- Ge dangling bond (backed by two Ge and one Si) with N in place of the Ge near the interface of SiO2 on relaxed Si0.25Ge0.75(001), d_int = 0.5 Å (in Si0.25Ge0.75, from interface #2): TASK (remark: one site in one model; the same calculation in HSE06 missed its lab check) thermodynamic charge transition level ε(0/-1) referenced to the Si0.25Ge0.75 valence band maximum 0.81 eV, thermodynamic charge transition level ε(-1/-2) referenced to the Si0.25Ge0.75 valence band maximum 0.63 eV